First-principles data

Calculations on NbVPt8 (space group Cmmm) with DFT (r2SCAN) yield a near-Fermi-level density of states (DOS, window half-width ≈ 0.2 eV) of 0.940 states/eV per atom.

Calculations on RuPt2Zn (space group P4/mmm, #123) with SCAN yield a near-Fermi-level density of states (DOS, window half-width ≈ 0.2 eV) of 0.818 states/eV per atom and an average band velocity magnitude at EF of 4.079 10⁵ m/s.

With vdW-DF3-opt1, we obtain for Ga5N4 (space group R-3m, #166) a near-Fermi-level density of states (DOS, window half-width ≈ 0.2 eV) of 0.063 states/eV per atom.

Calculations on L12 MnNi3 (space group Pm-3m, #221) (uniaxial [110] strain of +1%) with HSE12s (remark: doubtful: the cell isn't fully relaxed) yield a near-Fermi-level density of states (DOS, window half-width ≈ 0.2 eV) of 0.352 states/eV per atom, a spin polarization around the Fermi energy of -32.29 %, a maximum local spin moment of 4.386 μB, an energy relative to the unstrained structure of -89.28 meV/atom and an applied uniaxial stress (σ > 0 for tension) of -6.155 GPa. In experiments on unstrained MnNi3 (Pm-3m), the ordered moment is 3.2 μB (for Mn, ordered alloy).